Calculated properties

When TbFe2Ge2 (I4/mmm, #139) is calculated with r2SCAN meta-GGA, the plasma frequency is 3.89 eV, the rms Fermi velocity is 5.61 ×10⁵ m/s, the resistivity times mean free path is 20.1 ×10⁻¹⁶ Ω m², the lowest plasma frequency is 3.70 eV, the highest plasma frequency is 4.25 eV and the resistivity times mean free path along best axis is 19.4 ×10⁻¹⁶ Ω m².
When MoFeP2 (P63/mmc, #194) is calculated with r2SCAN meta-GGA, the wavelength (dip in reflectance) is 540 nm and the reflectance (dip in reflectance) is 43 %.
We ran r²SCAN+U shifted to the HSE06 gap on NiNpSn2O8 (Cmmm, #65) and found that its refractive index at long wavelengths is 2.13, its electronic permittivity is 4.54, its refractive index at 589 nm is 2.21, its birefringence at long wavelengths is 0.177, its birefringence at 589 nm is 0.194 and its Abbe number is 19.
We ran r2SCAN meta-GGA on Sr2BiMgO6 (P21/c, #14) and found that its volume is 13.6 Å³/atom.